Simulation summary

C13H9ClO4 (P2_1) was studied in r2SCAN+rVV10, where its E(VB) − E(VB−1) equals 0.00 eV. GaAlSe2 (I4/mcm) was studied in DFT-r2SCAN, where its E(VB) − E(VB−1) equals 0.67 eV.